formula & symmetry & method & result \\
\hline
Tl4SiS4 & Cc & r2SCAN+rVV10 & elastic constant C$_{46}$ 2.5 GPa \\
C$_{30}$H$_{30}$Gd$_{2}$N$_{2}$O$_{16}$ & P$\bar{1}$, no. 2 & r2SCAN+rVV10 & elastic constant C$_{11}$ 49.2 GPa; elastic constant C$_{12}$ 24.7 GPa; elastic constant C$_{13}$ 27.2 GPa; elastic constant C$_{22}$ 60.7 GPa; elastic constant C$_{23}$ 15.5 GPa; elastic constant C$_{33}$ 25.3 GPa \\
Zr$_{5}$C$_{4}$O & Immm, no. 71 & r2SCAN & elastic constant C$_{11}$ 450 GPa; elastic constant C$_{12}$ 102 GPa; elastic constant C$_{13}$ 122 GPa; elastic constant C$_{22}$ 482 GPa; elastic constant C$_{23}$ 109 GPa; elastic constant C$_{33}$ 424 GPa \\
Zr$_{3}$Se & P4$_{2}$/n, no. 86 & r2SCAN & elastic constant C$_{11}$ 195 GPa; elastic constant C$_{12}$ 85.0 GPa; elastic constant C$_{13}$ 86.5 GPa; elastic constant C$_{33}$ 184 GPa; elastic constant C$_{44}$ 52.7 GPa; elastic constant C$_{66}$ 58.9 GPa \\
Mg$_{5}$Ag$_{6}$Zn & Immm, no. 71 & r2SCAN & elastic constant C$_{44}$ 55.3 GPa; elastic constant C$_{55}$ 14.6 GPa; elastic constant C$_{66}$ 55.3 GPa \\
CoFe$_{2}$Se$_{4}$ & Cm, no. 8 & r2SCAN & elastic constant C$_{44}$ 34.8 GPa; elastic constant C$_{55}$ 32.9 GPa; elastic constant C$_{66}$ 30.8 GPa; elastic constant C$_{15}$ -3.7 GPa; elastic constant C$_{25}$ 2.8 GPa; elastic constant C$_{35}$ 1.4 GPa \\
Sr$_{2}$Co(OH)$_{6}$ & P2$_{1}$/c, no. 14 & r2SCAN+U & elastic constant C$_{11}$ 84.8 GPa; elastic constant C$_{12}$ 44.4 GPa; elastic constant C$_{13}$ 39.5 GPa; elastic constant C$_{22}$ 100 GPa; elastic constant C$_{23}$ 41.5 GPa; elastic constant C$_{33}$ 95.7 GPa \\
Rb$_{4}$PdAs$_{2}$S$_{8}$ & P$\bar{1}$, no. 2 & r2SCAN+rVV10 & elastic constant C$_{24}$ -0.7 GPa; elastic constant C$_{25}$ 2.0 GPa; elastic constant C$_{26}$ -1.7 GPa; elastic constant C$_{34}$ -3.9 GPa; elastic constant C$_{35}$ 6.6 GPa; elastic constant C$_{36}$ 1.1 GPa \\
Ti$_{2}$NiSi$_{2}$ & C2/m, no. 12 & r2SCAN & elastic constant C$_{46}$ 11.4 GPa \\
CsHSi$_{2}$O$_{5}$ & Pnma, no. 62 & r2SCAN & elastic constant C$_{44}$ 10.8 GPa; elastic constant C$_{55}$ 7.6 GPa; elastic constant C$_{66}$ 21.8 GPa \\
Sc$_{6}$PTe$_{3}$S$_{2}$ & C2/m, no. 12 & r2SCAN & elastic constant C$_{44}$ 63.3 GPa; elastic constant C$_{55}$ 62.8 GPa; elastic constant C$_{66}$ 52.3 GPa; elastic constant C$_{15}$ -17.7 GPa; elastic constant C$_{25}$ 17.8 GPa; elastic constant C$_{35}$ 0.2 GPa \\
BaMg$_{2}$P$_{2}$ & I4/mmm, no. 139 & r2SCAN & elastic constant C$_{11}$ 118 GPa; elastic constant C$_{12}$ 10.9 GPa; elastic constant C$_{13}$ 24.6 GPa; elastic constant C$_{33}$ 80.1 GPa; elastic constant C$_{44}$ 12.9 GPa; elastic constant C$_{66}$ 36.3 GPa \\
Ba2Pd4InSn & P-3m1 & r2SCAN & elastic constant C$_{11}$ 119 GPa; elastic constant C$_{12}$ 53.0 GPa; elastic constant C$_{13}$ 25.2 GPa; elastic constant C$_{33}$ 77.1 GPa; elastic constant C$_{44}$ 13.3 GPa; elastic constant C$_{14}$ 0.9 GPa \\
Sr6Ag5 & Immm & r2SCAN & elastic constant C$_{11}$ 41.9 GPa; elastic constant C$_{12}$ 16.8 GPa; elastic constant C$_{13}$ 21.8 GPa; elastic constant C$_{22}$ 45.0 GPa; elastic constant C$_{23}$ 16.2 GPa; elastic constant C$_{33}$ 41.5 GPa \\
Ba$_{4}$Gd$_{2}$Cd$_{3}$S$_{10}$ & Cmc2$_{1}$, no. 36 & r2SCAN+rVV10 & elastic constant C$_{44}$ 20.8 GPa; elastic constant C$_{55}$ 31.6 GPa; elastic constant C$_{66}$ 28.0 GPa \\
C$_{26}$H$_{46}$Si$_{2}$ & P$\bar{1}$, no. 2 & r2SCAN+rVV10 & elastic constant C$_{45}$ -0.7 GPa; elastic constant C$_{46}$ -0.2 GPa; elastic constant C$_{56}$ -1.3 GPa \\
Zr6Co23 & Fm-3m & r2SCAN & elastic constant C$_{11}$ 264 GPa; elastic constant C$_{12}$ 128 GPa; elastic constant C$_{44}$ 105 GPa \\
CsGd(CO$_{3}$)$_{2}$ & P$\bar{1}$, no. 2 & r2SCAN & elastic constant C$_{45}$ 2.0 GPa; elastic constant C$_{46}$ 0.2 GPa; elastic constant C$_{56}$ -6.7 GPa \\
C$_{6}$H$_{6}$N$_{2}$O$_{3}$ & P$\bar{1}$, no. 2 & r2SCAN+rVV10 & elastic constant C$_{11}$ 88.7 GPa; elastic constant C$_{12}$ 3.8 GPa; elastic constant C$_{13}$ 4.0 GPa; elastic constant C$_{22}$ 18.3 GPa; elastic constant C$_{23}$ 11.2 GPa; elastic constant C$_{33}$ 37.2 GPa \\
AgIn$_{4}$AlSe$_{8}$ & P$\bar{4}$2m, no. 111 & r2SCAN+rVV10 & elastic constant C$_{11}$ 51.0 GPa; elastic constant C$_{12}$ 31.8 GPa; elastic constant C$_{13}$ 25.7 GPa; elastic constant C$_{33}$ 40.8 GPa; elastic constant C$_{44}$ 18.8 GPa; elastic constant C$_{66}$ 26.7 GPa \\
Sc2Zn3Sn3 & Pmmm & r2SCAN & elastic constant C$_{44}$ 20.7 GPa; elastic constant C$_{55}$ 26.5 GPa; elastic constant C$_{66}$ 42.2 GPa \\
C$_{28}$H$_{24}$CoN$_{18}$ & P$\bar{1}$, no. 2 & r2SCAN+rVV10 & elastic constant C$_{11}$ 17.7 GPa; elastic constant C$_{12}$ 16.4 GPa; elastic constant C$_{13}$ 11.2 GPa; elastic constant C$_{22}$ 38.9 GPa; elastic constant C$_{23}$ 14.1 GPa; elastic constant C$_{33}$ 30.1 GPa \\
Na$_{2}$In$_{2}$SeS$_{3}$ & C2, no. 5 & r2SCAN+rVV10 & elastic constant C$_{46}$ 6.9 GPa \\
YSc$_{3}$Fe & Pm$\bar{3}$m, no. 221 & r2SCAN & elastic constant C$_{11}$ 80.6 GPa; elastic constant C$_{12}$ 40.8 GPa; elastic constant C$_{44}$ 35.5 GPa \\
YPdP & Pnma, no. 62 & r2SCAN & elastic constant C$_{11}$ 163 GPa; elastic constant C$_{12}$ 82.6 GPa; elastic constant C$_{13}$ 75.8 GPa; elastic constant C$_{22}$ 216 GPa; elastic constant C$_{23}$ 102 GPa; elastic constant C$_{33}$ 223 GPa \\
Ti$_{3}$V$_{2}$Sb(PO$_{4}$)$_{6}$ & R3, no. 146 & r2SCAN+U & elastic constant C$_{11}$ 222 GPa; elastic constant C$_{12}$ 96.8 GPa; elastic constant C$_{13}$ 63.2 GPa; elastic constant C$_{33}$ 139 GPa; elastic constant C$_{44}$ 65.6 GPa; elastic constant C$_{14}$ 1.9 GPa \\
Sr$_{2}$Co$_{4}$GaSi$_{3}$ & P4mm, no. 99 & r2SCAN & elastic constant C$_{11}$ 192 GPa; elastic constant C$_{12}$ 59.4 GPa; elastic constant C$_{13}$ 49.0 GPa; elastic constant C$_{33}$ 79.2 GPa; elastic constant C$_{44}$ 72.5 GPa; elastic constant C$_{66}$ 79.9 GPa \\
InTa$_{2}$Se$_{2}$S$_{2}$ & Imm2, no. 44 & r2SCAN & elastic constant C$_{11}$ 152 GPa; elastic constant C$_{12}$ 13.8 GPa; elastic constant C$_{13}$ 42.7 GPa; elastic constant C$_{22}$ 65.1 GPa; elastic constant C$_{23}$ 7.4 GPa; elastic constant C$_{33}$ 147 GPa \\
Ag8Al2Sn & C2/m & r2SCAN & elastic constant C$_{11}$ 145 GPa; elastic constant C$_{12}$ 90.2 GPa; elastic constant C$_{13}$ 65.7 GPa; elastic constant C$_{22}$ 119 GPa; elastic constant C$_{23}$ 86.5 GPa; elastic constant C$_{33}$ 145 GPa \\
Sc$_{2}$AgC & R$\bar{3}$m, no. 166 & r2SCAN & elastic constant C$_{11}$ 168 GPa; elastic constant C$_{12}$ 44.6 GPa; elastic constant C$_{13}$ 69.2 GPa; elastic constant C$_{33}$ 101 GPa; elastic constant C$_{44}$ 36.8 GPa; elastic constant C$_{14}$ 17.6 GPa \\
Fe3Pt4Ga & Pmmm & r2SCAN & elastic constant C$_{44}$ 122 GPa; elastic constant C$_{55}$ 58.2 GPa; elastic constant C$_{66}$ 73.8 GPa \\
Cr$_{3}$Ti$_{3}$Nb$_{2}$O$_{16}$ & P1, no. 1 & r2SCAN+U & elastic constant C$_{11}$ 238 GPa; elastic constant C$_{12}$ 75.0 GPa; elastic constant C$_{13}$ 66.5 GPa; elastic constant C$_{22}$ 249 GPa; elastic constant C$_{23}$ 72.0 GPa; elastic constant C$_{33}$ 187 GPa \\